Calculated properties

| Formula | Space group | Functional | Bulk modulus B0 [GPa] |
|---|---|---|---|
| La10Ag8ZnAu | I4/mmm | SevenNet-0 (machine-learned potential) | 51 |